{"formula": "H interstitial near the o-HfO₂(100)/a-Al₂O₃ interface", "case": "3.6 Å into the amorphous Al2O3 from interface 1, bonded to 1 O at charge +1, bonded to 2 Al at charge -1", "xc": "HSE06 hybrid DFT", "remark": "one site in one model", "net spin magnetic moment in charge state -1 [μ_B]": 0.00, "shortest bond distance from the H atom, to a neighbouring Al, charge state -1 [Å]": 1.577, "partial charge of the hydrogen atom from intrinsic atomic orbitals, charge state -1 [e]": -0.29}
{"formula": "nitrogen-vacancy–fluorine complex near the interface of Al₂O₃-capped GaN(0001)", "case": "0.9 Å into the GaN from interface 2, the N face, (000-1), of GaN against Al2O3", "xc": "HSE06 hybrid DFT", "remark": "one site in one model", "net spin magnetic moment in charge state +1 [μ_B]": 1, "shortest bond distance from the F atom, to a neighbouring Al, charge state +1 [Å]": 1.951, "partial charge of the fluorine atom from intrinsic atomic orbitals, charge state +1 [e]": -0.45, "Hirshfeld spin population of the most spin-polarized atom, Ga, charge state +1 [μ_B]": 0.24}
{"formula": "O interstitial near the o-Hf₀.₅Zr₀.₅O₂(100)/a-Al₂O₃ interface", "case": "4.1 Å into the amorphous Al2O3 from interface 1, bonded to 3 Al at charge 0, bonded to 3 Al at charge -2", "xc": "HSE06 hybrid DFT", "remark": "one site in one model; the defect moves or rebonds away from this site", "net spin magnetic moment in charge state 0 [μ_B]": 0.00, "shortest bond distance from the O atom, to a neighbouring Al, charge state 0 [Å]": 1.759, "partial charge of the oxygen atom from intrinsic atomic orbitals, charge state 0 [e]": -0.89}
{"formula": "Si dangling bond (backed by three O) with added OH near the interface of SiO2 on Si0.75Ge0.25(001) strained to Si", "case": "3.6 Å into the amorphous SiO2 from interface 2", "xc": "HSE06 hybrid DFT", "remark": "one site in one model", "net spin magnetic moment in charge state 0 [μ_B]": 0.00}